First-principles data

With PBE, we obtain for MnS3 (space group Im-3) a net magnetization of 0.12 μB/atom.
With r²SCAN, we obtain for Ra2ScNbO6 (space group Fm-3m) a net magnetization of 0.00 μB/atom.
Calculations on Na2NiFeO4 (space group C2/m) with r2SCAN+U (remark: the magnetic order is undecided) yield a net magnetization of 0.75 μB/atom.
With PBE, we obtain for Li2PtGa (space group F-43m) a net magnetization of 0.00 μB/atom.
Calculations on cadmium orthotellurate (Cd3TeO6) (space group R3) with r²SCAN yield a net magnetization of 0.00 μB/atom.
With r²SCAN, we obtain for CuMnInSe3 (space group Cm) a net magnetization of 0.00 μB/atom.
With PBE, we obtain for Cs2Ba3I8 (space group R-3m) a net magnetization of 0.00 μB/atom.
Calculations on Tb3SnN (space group Pm-3m) with r²SCAN (remark: 4f moments left out) yield a net magnetization of 0.00 μB/atom.
With r²SCAN, we obtain for Na5V4O8 (space group P-3m1) a net magnetization of 0.01 μB/atom.
Calculations on Sc2Fe3Co (space group P63/mmc) with PBE yield a net magnetization of 0.96 μB/atom.
Calculations on BaLaScO4 (space group Aem2) with PBE yield a net magnetization of 0.00 μB/atom.
With r2SCAN+rVV10, we obtain for ordered Cs0.5Li0.5Cl (space group P-4m2) a net magnetization of 0.00 μB/atom.
Calculations on NiRuO3(OH) (space group Cc) with r²SCAN yield a net magnetization of 0.00 μB/atom.
With PBE, we obtain for SrRe2P2 (space group I4/mmm) a net magnetization of 0.00 μB/atom.
Calculations on Rb2Pt2Pb (space group Ibam) with r²SCAN yield a net magnetization of 0.00 μB/atom.
Calculations on TiNiIn2 (space group Cmcm) with r²SCAN yield a net magnetization of 0.00 μB/atom.
Calculations on CaRh3Si2 (space group Imma) with r²SCAN yield a net magnetization of 0.00 μB/atom.
Calculations on niobium dioxyfluoride (NbO2F) (space group Pma2) with r2SCAN+D4 yield a net magnetization of 0.00 μB/atom.
Calculations on Rh4SnAs3 (space group Imm2) with r²SCAN yield a net magnetization of 0.00 μB/atom.
Calculations on CaNi(CN)2 (space group R-3m) with r2SCAN+rVV10 yield a net magnetization of 0.00 μB/atom.
With r2SCAN+U, we obtain for calcite-type cobalt(II) carbonate a net magnetization of 0.00 μB/atom.
Calculations on (Se2S6)(I2) (space group Cm) with r2SCAN+rVV10 yield a net magnetization of 0.00 μB/atom.
Calculations on Rb2HgO2 (space group P42/mcm) with r2SCAN+rVV10 yield a net magnetization of 0.00 μB/atom.
With r²SCAN, we obtain for Na3V2Te2O12 (space group P1) a net magnetization of 0.05 μB/atom.
Calculations on NaCaYF6 (space group P3) with HSE06 yield a net magnetization of 0.00 μB/atom.
With r2SCAN+U, we obtain for K6Ni5Mn6O21(O2) (space group P1) a net magnetization of 0.00 μB/atom.
Calculations on Na2LiAlH6 (space group P21/c) with PBEsol yield a net magnetization of 0.00 μB/atom.
With r2SCAN+rVV10, we obtain for CsTc2Br9 (space group P-6m2) a net magnetization of 0.00 μB/atom.
With r²SCAN, we obtain for AgCu3S5 (space group R3m) a net magnetization of 0.00 μB/atom.
Calculations on Th2Sb (space group I4/mmm) with r²SCAN yield a net magnetization of 0.00 μB/atom.
Calculations on Cs2CrO2 (space group Cmcm) with r²SCAN yield a net magnetization of 0.00 μB/atom.
Calculations on KFe2SbO5 (space group P3) with r2SCAN+U (remark: the magnetic order is undecided) yield a net magnetization of 0.56 μB/atom.